Relaxed structures from a DFT study of the aqueous cleavage of the Hf-O bond of Hf(OH)3-OHf(OH)3 (a cluster model of HfO2) by water; 1 further explicit water, hydrolysis

They can include metastable forms and fragments. Learned potentials proposed many of the starting structures.

The reactants' complex (10 H, 2 Hf and 9 O atoms, singlet), relaxed in B3LYP-D4 in a continuum of water:
21
pbc="F F F"
O 0.309 -1.502 -1.8
Hf 0.584 0.518 -1.743
O 2.495 1.18 -1.83
O -0.909 1.717 -0.948
O 1.015 0.208 0.388
Hf -0.172 -0.773 1.896
O -1.491 -1.163 3.319
O -1.377 1.022 1.443
O 1.513 -1.017 2.97
O -0.501 -2.326 0.704
O 0.101 0.884 -3.615
H -0.061 -1.918 -2.591
H 2.856 1.509 -2.665
H -1.283 1.374 0.476
H -2.159 -0.972 3.985
H 1.493 -1.25 3.908
H -1.616 2.049 -1.518
H 1.898 0.489 0.668
H -0.218 -2.178 -0.233
H -0.165 1.112 -4.51
H -2.313 1.037 1.696

The products' complex (10 H, 2 Hf and 9 O atoms, singlet), relaxed in B3LYP-D4 in a continuum of water:
21
pbc="F F F"
O 0.966 -0.39 1.528
Hf 0.337 1.684 0.816
O -1.566 0.958 0.905
O 1.22 2.158 2.564
O 1.383 1.266 -0.867
Hf -0.584 -2.049 -1.512
O -2.138 -1.237 -0.612
O 0.652 -2.524 0.018
O -1.029 -3.548 -2.751
O 0.355 -0.649 -2.55
O -0.155 3.559 0.3
H 0.872 -1.223 0.97
H -2.295 1.593 0.852
H 1.171 3.068 2.892
H -1.998 -0.427 -0.055
H 0.779 -0.639 2.446
H -1.874 -4.016 -2.807
H 2.348 1.19 -0.875
H 0.74 0.096 -2.024
H -0.616 4.222 0.831
H 1.433 -3.09 -0.069
